At the binary-encounter-Bethe (BEB) theory on G0W0 levels//ωB97X-D3(BJ) level, gaseous Mg(OAc) (name: (acetato)magnesium) (remark: not checked against measurements) shows a k$_{iz}$ (Maxwellian, T$_e$ = 2 eV) of 8.5e-16 m³/s, a k$_{iz}$ (Maxwellian, T$_e$ = 3 eV) of 4.2e-15 m³/s, a k$_{iz}$ (Maxwellian, T$_e$ = 5 eV) of 1.9e-14 m³/s and a k$_{iz}$ (Maxwellian, T$_e$ = 10 eV) of 8.2e-14 m³/s.
At the binary-encounter-Bethe (BEB) theory on G0W0 levels//ωB97X-D3(BJ) level, gaseous SiH3(CH2SiMe3) (name: (trimethylsilylmethyl)silane) (remark: not checked against measurements) shows a k$_{iz}$ (Maxwellian, T$_e$ = 2 eV) of 4e-16 m³/s, a k$_{iz}$ (Maxwellian, T$_e$ = 3 eV) of 3.8e-15 m³/s, a k$_{iz}$ (Maxwellian, T$_e$ = 5 eV) of 2.7e-14 m³/s and a k$_{iz}$ (Maxwellian, T$_e$ = 10 eV) of 1.5e-13 m³/s.
According to binary-encounter-Bethe (BEB) theory on Hartree-Fock orbitals with an ωB97M-V threshold, gaseous ZrCl3(NiPr2) (name: trichloro(diisopropylamido)zirconium) (remark: not checked against measurements) has a k$_{iz}$ (Maxwellian, T$_e$ = 2 eV) of 4.6e-16 m³/s, a k$_{iz}$ (Maxwellian, T$_e$ = 3 eV) of 4.3e-15 m³/s, a k$_{iz}$ (Maxwellian, T$_e$ = 5 eV) of 3.3e-14 m³/s and a k$_{iz}$ (Maxwellian, T$_e$ = 10 eV) of 1.9e-13 m³/s.
At the binary-encounter-Bethe (BEB) theory on Hartree-Fock orbitals with an ωB97M-V threshold level, gaseous Fe(C4H6)(CO) (name: (butadiene)(carbonyl)iron) (remark: not checked against measurements; spin-contaminated) shows a k$_{iz}$ (Maxwellian, T$_e$ = 2 eV) of 8.4e-16 m³/s and a k$_{iz}$ (Maxwellian, T$_e$ = 3 eV) of 4.5e-15 m³/s.
At the binary-encounter-Bethe (BEB) theory on G0W0 levels//ωB97X-D3(BJ) level, gaseous TiO (name: titanium monoxide) (remark: not checked against measurements) shows a k$_{iz}$ (Maxwellian, T$_e$ = 2 eV) of 8.3e-16 m³/s, a k$_{iz}$ (Maxwellian, T$_e$ = 3 eV) of 4e-15 m³/s, a k$_{iz}$ (Maxwellian, T$_e$ = 5 eV) of 1.7e-14 m³/s and a k$_{iz}$ (Maxwellian, T$_e$ = 10 eV) of 6e-14 m³/s.
According to binary-encounter-Bethe (BEB) theory on G0W0 levels//ωB97X-D3(BJ), gaseous GaH2(SMe) (name: dihydrido(methanethiolato)gallium) (remark: not checked against measurements) has a k$_{iz}$ (Maxwellian, T$_e$ = 2 eV) of 4.1e-16 m³/s, a k$_{iz}$ (Maxwellian, T$_e$ = 3 eV) of 3e-15 m³/s, a k$_{iz}$ (Maxwellian, T$_e$ = 5 eV) of 1.8e-14 m³/s and a k$_{iz}$ (Maxwellian, T$_e$ = 10 eV) of 8.7e-14 m³/s.
According to binary-encounter-Bethe (BEB) theory on G0W0 levels//ωB97X-D3(BJ), gaseous SnH2(PH3) (name: dihydrido(phosphine)tin) (remark: not checked against measurements) has a k$_{iz}$ (Maxwellian, T$_e$ = 2 eV) of 1e-15 m³/s, a k$_{iz}$ (Maxwellian, T$_e$ = 3 eV) of 5.8e-15 m³/s, a k$_{iz}$ (Maxwellian, T$_e$ = 5 eV) of 2.8e-14 m³/s and a k$_{iz}$ (Maxwellian, T$_e$ = 10 eV) of 1.1e-13 m³/s.
According to binary-encounter-Bethe (BEB) theory on G0W0 levels//ωB97X-D3(BJ), gaseous Mn(OAc)2 (name: bis(acetato)manganese) (remark: not checked against measurements) has a k$_{iz}$ (Maxwellian, T$_e$ = 2 eV) of 2.4e-16 m³/s, a k$_{iz}$ (Maxwellian, T$_e$ = 3 eV) of 2.4e-15 m³/s, a k$_{iz}$ (Maxwellian, T$_e$ = 5 eV) of 1.8e-14 m³/s and a k$_{iz}$ (Maxwellian, T$_e$ = 10 eV) of 1.1e-13 m³/s.
At the binary-encounter-Bethe (BEB) theory on G0W0 levels//ωB97X-D3(BJ) level, gaseous Ti(NCO)4 (name: tetrakis(isocyanato)titanium) (remark: not checked against measurements) shows a k$_{iz}$ (Maxwellian, T$_e$ = 2 eV) of 2.4e-16 m³/s, a k$_{iz}$ (Maxwellian, T$_e$ = 3 eV) of 2.5e-15 m³/s, a k$_{iz}$ (Maxwellian, T$_e$ = 5 eV) of 1.9e-14 m³/s and a k$_{iz}$ (Maxwellian, T$_e$ = 10 eV) of 1.2e-13 m³/s.
At the binary-encounter-Bethe (BEB) theory on G0W0 levels//ωB97X-D3(BJ) level, gaseous MgS (name: magnesium monosulfide) (remark: not checked against measurements) shows a k$_{iz}$ (Maxwellian, T$_e$ = 2 eV) of 1.8e-15 m³/s, a k$_{iz}$ (Maxwellian, T$_e$ = 3 eV) of 8.9e-15 m³/s, a k$_{iz}$ (Maxwellian, T$_e$ = 5 eV) of 3.6e-14 m³/s and a k$_{iz}$ (Maxwellian, T$_e$ = 10 eV) of 1.2e-13 m³/s.
According to binary-encounter-Bethe (BEB) theory on Hartree-Fock orbitals with an ωB97M-V threshold, gaseous Cr(CO)4(SMe2) (name: tetracarbonyl(dimethyl sulfide)chromium) (remark: not checked against measurements; its ionization threshold is unsure) has a k$_{iz}$ (Maxwellian, T$_e$ = 2 eV) of 1e-15 m³/s, a k$_{iz}$ (Maxwellian, T$_e$ = 3 eV) of 5.5e-15 m³/s, a k$_{iz}$ (Maxwellian, T$_e$ = 5 eV) of 2.9e-14 m³/s and a k$_{iz}$ (Maxwellian, T$_e$ = 10 eV) of 1.4e-13 m³/s.
At the binary-encounter-Bethe (BEB) theory on G0W0 levels//ωB97X-D3(BJ) level, gaseous ZrF4(NMe3) (name: tetrafluoro(trimethylamine)zirconium) (remark: not checked against measurements) shows a k$_{iz}$ (Maxwellian, T$_e$ = 2 eV) of 1.2e-16 m³/s, a k$_{iz}$ (Maxwellian, T$_e$ = 3 eV) of 1.5e-15 m³/s, a k$_{iz}$ (Maxwellian, T$_e$ = 5 eV) of 1.4e-14 m³/s and a k$_{iz}$ (Maxwellian, T$_e$ = 10 eV) of 9.7e-14 m³/s.
At the binary-encounter-Bethe (BEB) theory on G0W0 levels//ωB97X-D3(BJ) level, gaseous Sn(OH)4 (name: tetrahydroxotin) (remark: not checked against measurements) shows a k$_{iz}$ (Maxwellian, T$_e$ = 2 eV) of 1.2e-16 m³/s, a k$_{iz}$ (Maxwellian, T$_e$ = 3 eV) of 1.3e-15 m³/s, a k$_{iz}$ (Maxwellian, T$_e$ = 5 eV) of 1.1e-14 m³/s and a k$_{iz}$ (Maxwellian, T$_e$ = 10 eV) of 6.5e-14 m³/s.
At the binary-encounter-Bethe (BEB) theory on Hartree-Fock orbitals with an ωB97M-V threshold level, gaseous RuH(iPr-amd)(CO)2 (name: dicarbonyl(N,N'-diisopropylacetamidinato)hydridoruthenium) (remark: not checked against measurements) shows a k$_{iz}$ (Maxwellian, T$_e$ = 2 eV) of 9e-16 m³/s, a k$_{iz}$ (Maxwellian, T$_e$ = 3 eV) of 6.2e-15 m³/s, a k$_{iz}$ (Maxwellian, T$_e$ = 5 eV) of 3.9e-14 m³/s and a k$_{iz}$ (Maxwellian, T$_e$ = 10 eV) of 2.1e-13 m³/s.
At the binary-encounter-Bethe (BEB) theory on G0W0 levels//ωB97X-D3(BJ) level, gaseous GeMe3Cl (name: chlorotrimethylgermane) (remark: not checked against measurements) shows a k$_{iz}$ (Maxwellian, T$_e$ = 2 eV) of 3.3e-16 m³/s, a k$_{iz}$ (Maxwellian, T$_e$ = 3 eV) of 3.1e-15 m³/s, a k$_{iz}$ (Maxwellian, T$_e$ = 5 eV) of 2.2e-14 m³/s and a k$_{iz}$ (Maxwellian, T$_e$ = 10 eV) of 1.2e-13 m³/s.
At the binary-encounter-Bethe (BEB) theory on Hartree-Fock orbitals with an ωB97M-V threshold level, gaseous Zr(OMe)4(NCMe) (name: (acetonitrile)tetramethoxozirconium) (remark: not checked against measurements) shows a k$_{iz}$ (Maxwellian, T$_e$ = 2 eV) of 6e-16 m³/s, a k$_{iz}$ (Maxwellian, T$_e$ = 3 eV) of 4.7e-15 m³/s, a k$_{iz}$ (Maxwellian, T$_e$ = 5 eV) of 3.1e-14 m³/s and a k$_{iz}$ (Maxwellian, T$_e$ = 10 eV) of 1.7e-13 m³/s.
According to binary-encounter-Bethe (BEB) theory on G0W0 levels//ωB97X-D3(BJ), gaseous Co(CO)3 (name: tricarbonylcobalt) (remark: not checked against measurements) has a k$_{iz}$ (Maxwellian, T$_e$ = 2 eV) of 4.5e-16 m³/s, a k$_{iz}$ (Maxwellian, T$_e$ = 3 eV) of 2.7e-15 m³/s, a k$_{iz}$ (Maxwellian, T$_e$ = 5 eV) of 1.5e-14 m³/s and a k$_{iz}$ (Maxwellian, T$_e$ = 10 eV) of 7.7e-14 m³/s.
According to binary-encounter-Bethe (BEB) theory on G0W0 levels//ωB97X-D3(BJ), gaseous Sc(NMe2)3 (name: tris(dimethylamido)scandium) (remark: not checked against measurements) has a k$_{iz}$ (Maxwellian, T$_e$ = 2 eV) of 1.5e-15 m³/s, a k$_{iz}$ (Maxwellian, T$_e$ = 3 eV) of 9.2e-15 m³/s, a k$_{iz}$ (Maxwellian, T$_e$ = 5 eV) of 5e-14 m³/s and a k$_{iz}$ (Maxwellian, T$_e$ = 10 eV) of 2.3e-13 m³/s.
According to binary-encounter-Bethe (BEB) theory on G0W0 levels//ωB97X-D3(BJ), gaseous GeF4(OMe2) (name: (dimethyl ether)tetrafluorogermanium) (remark: not checked against measurements) has a k$_{iz}$ (Maxwellian, T$_e$ = 2 eV) of 5.8e-17 m³/s, a k$_{iz}$ (Maxwellian, T$_e$ = 3 eV) of 8.6e-16 m³/s, a k$_{iz}$ (Maxwellian, T$_e$ = 5 eV) of 9e-15 m³/s and a k$_{iz}$ (Maxwellian, T$_e$ = 10 eV) of 6.7e-14 m³/s.
According to binary-encounter-Bethe (BEB) theory on G0W0 levels//ωB97X-D3(BJ), gaseous WBr4 (name: tungsten tetrabromide) (remark: not checked against measurements) has a k$_{iz}$ (Maxwellian, T$_e$ = 2 eV) of 8.8e-16 m³/s, a k$_{iz}$ (Maxwellian, T$_e$ = 3 eV) of 6.6e-15 m³/s, a k$_{iz}$ (Maxwellian, T$_e$ = 5 eV) of 3.9e-14 m³/s and a k$_{iz}$ (Maxwellian, T$_e$ = 10 eV) of 1.8e-13 m³/s.
According to binary-encounter-Bethe (BEB) theory on G0W0 levels//ωB97X-D3(BJ), gaseous WF6(NMe3) (name: hexafluoro(trimethylamine)tungsten) (remark: not checked against measurements) has a k$_{iz}$ (Maxwellian, T$_e$ = 2 eV) of 1.1e-16 m³/s, a k$_{iz}$ (Maxwellian, T$_e$ = 3 eV) of 1.5e-15 m³/s, a k$_{iz}$ (Maxwellian, T$_e$ = 5 eV) of 1.5e-14 m³/s and a k$_{iz}$ (Maxwellian, T$_e$ = 10 eV) of 1.1e-13 m³/s.
According to binary-encounter-Bethe (BEB) theory on G0W0 levels//ωB97X-D3(BJ), gaseous SiH(SH) (name: hydrido(sulfanyl)silicon) (remark: not checked against measurements) has a k$_{iz}$ (Maxwellian, T$_e$ = 2 eV) of 4.2e-16 m³/s, a k$_{iz}$ (Maxwellian, T$_e$ = 3 eV) of 3e-15 m³/s, a k$_{iz}$ (Maxwellian, T$_e$ = 5 eV) of 1.7e-14 m³/s and a k$_{iz}$ (Maxwellian, T$_e$ = 10 eV) of 7.5e-14 m³/s.
According to binary-encounter-Bethe (BEB) theory on G0W0 levels//ωB97X-D3(BJ), gaseous IrCl(CO)3 (name: tricarbonylchloroiridium) (remark: not checked against measurements) has a k$_{iz}$ (Maxwellian, T$_e$ = 2 eV) of 5.8e-16 m³/s, a k$_{iz}$ (Maxwellian, T$_e$ = 3 eV) of 4.3e-15 m³/s, a k$_{iz}$ (Maxwellian, T$_e$ = 5 eV) of 2.6e-14 m³/s and a k$_{iz}$ (Maxwellian, T$_e$ = 10 eV) of 1.3e-13 m³/s.
At the binary-encounter-Bethe (BEB) theory on G0W0 levels//ωB97X-D3(BJ) level, gaseous SiMe3(SMe) (name: (methanethiolato)trimethylsilane) (remark: not checked against measurements) shows a k$_{iz}$ (Maxwellian, T$_e$ = 2 eV) of 6.2e-16 m³/s, a k$_{iz}$ (Maxwellian, T$_e$ = 3 eV) of 4.8e-15 m³/s, a k$_{iz}$ (Maxwellian, T$_e$ = 5 eV) of 3e-14 m³/s and a k$_{iz}$ (Maxwellian, T$_e$ = 10 eV) of 1.5e-13 m³/s.